First-principles data

## cubic zinc monosulfide, Na–Na defect pair (Na_Zn–Na_Zn), charge 0, atom: S with 1 S at 2.10 Å, 2 Zn at 2.40 Å and 1 Na at 2.61 Å, 2.1 Å from the defect
DFT-r2SCAN results
QTAIM atomic charge of S in the ground state: -0.55 e
S Bader charge variation ΔQ with respect to the perfect lattice: 0.39 e

## vapor-phase protonolysis (η⁵-C5H5)Ta(CO)4 + CH3OH → Ta(CH3O)(CO)4 + CpH
transition-state theory with Eckart tunneling on ωB97M-V//ωB97X-D3(BJ) results
remark: this method missed its lab check on rates
log10 rate constant (cm3 molecule-1 s-1, 100 °C, high-P limit): -31.9
log10 rate constant (cm3 molecule-1 s-1, 200 °C, high-P limit): -28.3
log10 rate constant (cm3 molecule-1 s-1, 300 °C, high-P limit): -25.9
log10 rate constant (cm3 molecule-1 s-1, 400 °C, high-P limit): -24.2

## reconstructed bare monoclinic HfO2(001) with 2.8 nm⁻² of O sites then each taken by 2 F, recoil ejection of Hf from the surface, kick along the outward normal to the Hf atom, which has 4 Hf-O and 2 Hf-F bonds to the surface and lies 1.21 Å below the highest atom, 1.06 nm² cell at 0 K
r2SCAN+rVV10 on r2SCAN geometries results
remark: not checked against measurements
energy to remove a neutral Hf atom to infinity without relaxation: 25.86 eV

## interstitial O near the a-La2O3/a-SiO2 interface, 4.4 Å into the amorphous La2O3 from interface 1, bonded to 2 La + 1 Si at charge +2, bonded to 2 La + 1 Si at charge -2
HISS results
remark: one site in one model; the defect moves or rebonds away from this site; its depth differs with its charge; the same calculation in HSE06 missed its lab check
trap energy ET − EV for the +2/0 transition, with respect to the a-La2O3 valence band: 1.76 eV

## Al at the Σ9 (114)[1-10] symmetric tilt grain boundary in bcc W, substituting for W, 2.35 solute atoms per nm²
LAK + Landauer transport results
remark: the same calculation in r2SCAN missed its lab check on pure metals' clean boundaries; the functionals differ widely on the added resistance; may not be converged
RA_doped − RA_clean: 0.15 fΩ m²
specific resistance: 1.69 fΩ m²
average reflection probability R: 56.4 %
Landauer conductance divided by cross-sectional area: 0.3337 ×10¹⁵ S/m²

## O vacancy near the o-HfO2(100)/a-SiO2 interface, 0.3 Å into the orthorhombic HfO2 from interface 1, total charge 0, reaction: the O vacancy + H2 → 2 H on its cations
RPBE + transition-state theory with a kT/h prefactor results
remark: one path at one site in one model; the bonds that change differ from those named; not checked against measurements
lg(kf/s⁻¹), ZPE-corrected, at 125 °C: -7.5
lg(kf/s⁻¹), ZPE-corrected, at 400 °C: 1.1
log10 kr (s⁻¹, ZPE-corrected, T = 125 °C): -8.7
log10 kr (s⁻¹, ZPE-corrected, T = 400 °C): 0.4

## a-InGaZnO4 obtained at a quenching rate of 270 K ps⁻¹, Ga atom (neighbours O at 1.88, 1.88, 1.92 and 2.05 Å; H at 1.68 Å; nearest metal Zn at 3.12 Å; 1.68 Å from the defect) at an O vacancy with one H 2.3 Å away (charge -1; as H on metal; the missing O was bonded to 2 In and 2 Zn; the metals nearest to the vacant site are Zn at 1.6 Å, In at 1.8 Å, Zn at 1.9 Å, In at 2.3 Å and Ga at 3.4 Å)
HSE06 on r2SCAN geometries results
remark: such values missed their lab check; a learned potential made the glass; it may ionize in a larger cell; metals trap two of the electrons, and in HSE06 such forms are almost never as stable as charge +1
⁷¹Ga quadrupolar coupling constant C_Q: 19.7 MHz
asymmetry parameter η of the electric field gradient tensor: 0.36

## zinc-blende SiGe, Pt dopant on a Si site, an ordered alloy, charge +1, spin 1/2, about C3v symmetry, nucleus: Si with 4 Ge at 2.40 Å, 7.8 Å from the atom with the most spin, mean of 3 alike
DFT-HSE06 results
remark: sensitive to the k-mesh; the isotropic part lacks core polarization
smallest-magnitude principal value of the ²⁹Si hyperfine tensor: -3.88 MHz
²⁹Si principal hyperfine coupling constant (intermediate in magnitude): -4.06 MHz
silicon-29 hyperfine interaction along the principal axis of strongest coupling: -8.79 MHz

## gaseous WCl5(OH), name: pentachloro(hydroxo)tungsten
G0W0@ωB97X-D3(BJ)//ωB97X-D3(BJ) results
remark: not checked against measurements
EB of occupied level 7 (numbered from the HOMO, degenerate levels grouped): 13.9 eV
EB of occupied level 8 (numbered from the HOMO, degenerate levels grouped): 14.3 eV
EB of occupied level 9 (numbered from the HOMO, degenerate levels grouped): 15.0 eV
EB of occupied level 10 (numbered from the HOMO, degenerate levels grouped): 15.1 eV
EB of occupied level 11 (numbered from the HOMO, degenerate levels grouped): 15.2 eV
EB of occupied level 12 (numbered from the HOMO, degenerate levels grouped): 15.3 eV

## Cl on O's site in amorphous In-Ga-Zn oxide (In:Ga:Zn = 1:3:2), at an O site originally bonded to Ga at 1.89 Å, Zn at 1.99 Å, Zn at 1.99 Å, Zn at 2.00 Å
HISS results
remark: a learned potential made the glass; not checked against measurements; one site in one model; may include the glass's own relaxation; includes a lasting rearrangement of the glass
Fermi level, counted upwards from the conduction band minimum, at which the ion takes two electrons and parts into a neutral O vacancy and a distant ion (charge +1): 0.08 eV

## W(CO)6 adsorbed on a bare In0.5Ga0.5As(110) slab, coverage 0.69 per nm², intact
HSE06-D3//r2SCAN+rVV10 results
remark: the same calculation in r2SCAN+rVV10 missed its lab check; the alloy is an ordered stand-in
adsorption energy (negative if bound): -0.77 eV

## ZB indium monophosphide, vacancy–Cd defect pair (V_P–Cd_In), charge +2, atom: In with 3 P at 2.49 to 2.50 Å, 3.1 Å from the defect
DFT-r2SCAN results
QTAIM atomic charge of In in the ground state: 0.76 e
In Bader charge variation ΔQ with respect to the perfect lattice: -0.06 e